r2SCAN+rVV10 gives Li3La3In8 [Immm] a degree of elongation of the equilibrium particle shape of 1.07, a particle flatness (Wulff model) of 1.07, a percentage area of the main crystallographic form in the equilibrium habit of 21 %, a mean surface energy of the equilibrium morphology of 0.952 J m-2, a formation energy of a 5 nm nanoparticle of -0.364 eV per atom and a sphericity of the Wulff shape of 0.96.
r2SCAN predicts that EuGaSn [#194] has a degree of elongation of the equilibrium particle shape of 1, a particle flatness (Wulff model) of 1.11, a mean surface energy of the equilibrium morphology of 0.698 J m-2, a formation energy of a 5 nm nanoparticle of -0.520 eV per atom and a sphericity of the Wulff shape of 0.91.
r2SCAN+rVV10 gives NdMg5Sb4 [#164] a degree of elongation of the equilibrium particle shape of 1, a particle flatness (Wulff model) of 1.236, a percentage area of the main crystallographic form in the equilibrium habit of 65 %, a mean surface energy of the equilibrium morphology of 0.58 J m-2, a formation energy of a 5 nm nanoparticle of -0.512 eV per atom and a sphericity of the Wulff shape of 0.87.
r2SCAN+rVV10 predicts that MgRhSi [Pnma] has a degree of elongation of the equilibrium particle shape of 1.12, a particle flatness (Wulff model) of 1.09, a percentage area of the main crystallographic form in the equilibrium habit of 35 %, a mean surface energy of the equilibrium morphology of 1.61 J m-2, a formation energy of a 5 nm nanoparticle of -0.541 eV per atom and a sphericity of the Wulff shape of 0.95.